First-principles data

clean TiN(100) slab, surface Ti atom (bonded to 5 N, and to O of the adsorbate; 0.1 Å above the adsorbate-free surface's top heavy atom) beside intact adsorbed SOCl2, θ = 0.86 nm⁻²
functional: PBEsol ΔSCF on r2SCAN+rVV10 geometries
remark: its lab check passed, but had no case like this; partly dissociated, with a bond stretched by over 18%; at best metastable, as a reacted form is lower
Ti 2p3/2 BE shift from the substrate signal: 0.37 eV

clean C54-TiSi₂(001) slab, surface Ti atom (bonded to 8 Si, and to C of the adsorbate; 0.1 Å below the adsorbate-free surface's top heavy atom) beside intact adsorbed CH2, θ = 0.64 nm⁻²
functional: RPBE ΔSCF on r2SCAN+rVV10 geometries
remark: its lab check passed, but had no case like this; the thin slab distorts; the surface is metastable, as it has a lower form
Ti 2p3/2 BE shift from the substrate signal: 0.32 eV

hydroxylated (001) face of anatase-phase TiO₂ bearing 4.7 terminal OH groups per square nanometer, surface Ti atom (bonded to 5 O, and to O of the adsorbate; 1.6 Å below the adsorbate-free surface's top heavy atom) beside intact adsorbed acetylacetone (enol), θ = 0.78 nm⁻²
functional: HSE06 ΔSCF on r2SCAN+rVV10 geometries
remark: the real surface's full reconstruction is left out; less sure, as electrons probably drifted into a level that the hole pulls down; less sure for a transition metal in a compound
Ti 2p3/2 BE shift from the substrate signal: 0.00 eV